Computed values

La2SeS2 (#164) | DFT (r2SCAN) | calculated minimum direct band gap 2.74 eV